Calculations on thallium gallium chloride (Tl5GaCl8) (F-43m) with r2SCAN+rVV10 shifted to the HSE06 gap yield an onset of direct absorption at 10 per μm of 4.63 eV, a direct absorption at 589 nm of 0.00 per μm and an efficiency of an ideal solar cell 0.5 μm thick by direct absorption of 0.0 %. Calculations on antiperovskite Nd3SnN (Pm-3m) with r2SCAN+rVV10 yield a mean Bader charge (Nd) of 1.30 e, a mean Bader charge (Sn) of -1.98 e and a mean Bader charge (N) of -1.90 e.